compound	symmetry	case	functional	remark	result
Ni2B (dinickel boride)	I4/mcm, no. 140	+2.4% uniaxial strain along [001]	AM05	-	density of states within about 0.2 eV of the Fermi level 0.592 states/eV per atom
ordered Al0.5In0.5Sc	Cmcm, no. 63	on the lattice of MgSc2In	r²SCAN	-	density of states within about 0.2 eV of the Fermi level 0.572 states/eV per atom
ordered Sn0.375Ge0.625	R3m, no. 160	-	HSE06	-	density of states within about 0.2 eV of the Fermi level 0.065 states/eV per atom
IrPtW2	Amm2, no. 38	on the lattice of W2PtAg	HSE06	-	density of states within about 0.2 eV of the Fermi level 0.466 states/eV per atom
NiTi2V3	R-3m, no. 166	-	vdW-DF2	-	density of states within about 0.2 eV of the Fermi level 1.088 states/eV per atom
AgH2Ti2	I4/mmm, no. 139	on the lattice of Ti2FeH2	LDA	-	density of states within about 0.2 eV of the Fermi level 0.977 states/eV per atom
CoCr2	Fd-3m, no. 227	-1% biaxial strain in the (111) plane	GGA-PBEsol	doubtful: the average over energy may be far from the value at the Fermi level itself, and can even change the other way	density of states within about 0.2 eV of the Fermi level 1.064 states/eV per atom
C54 titanium disilicide	-	+1.2% uniaxial strain along [100]	AM05	-	density of states within about 0.2 eV of the Fermi level 0.361 states/eV per atom; energy relative to the unstrained cell 1.908 meV/atom; uniaxial stress, positive in tension 3.772 GPa
Hf2SSe5V	P3m1, no. 156	-	r2SCAN+rVV10	-	density of states within about 0.2 eV of the Fermi level 0.253 states/eV per atom; spin polarisation near the Fermi level 73.99 %; largest spin moment on one atom 1.446 μB
BaPdInGa	R3m	-	r²SCAN	-	density of states within about 0.2 eV of the Fermi level 0.707 states/eV per atom; mean Fermi velocity 4.350 10⁵ m/s
CTe	P213, no. 198	-	r2SCAN+rVV10	doubtful	density of states within about 0.2 eV of the Fermi level 0.316 states/eV per atom
Li2Zn	Cmcm, no. 63	-	GGA-PBEsol	-	density of states within about 0.2 eV of the Fermi level 0.394 states/eV per atom
AuGa2Mg4Pt3	C2, no. 5	+3% biaxial strain in the (001) plane	WC	-	density of states within about 0.2 eV of the Fermi level 0.313 states/eV per atom; energy relative to the unstrained cell 16.26 meV/atom; mean in-plane stress, positive in tension 4.720 GPa
Rh3Zn	P4/mmm, no. 123	on the lattice of Cu3Zn	HSE06	-	density of states within about 0.2 eV of the Fermi level 0.601 states/eV per atom; mean Fermi velocity 5.009 10⁵ m/s
VRh3	Pm-3m	+2.4% uniaxial strain along [001]	r²SCAN	-	density of states within about 0.2 eV of the Fermi level 0.572 states/eV per atom; mean Fermi velocity 4.992 10⁵ m/s; energy relative to the unstrained cell 7.616 meV/atom; uniaxial stress, positive in tension 7.697 GPa
As4BIn4P	Imm2, no. 44	-	r²SCAN	-	density of states within about 0.2 eV of the Fermi level 0.048 states/eV per atom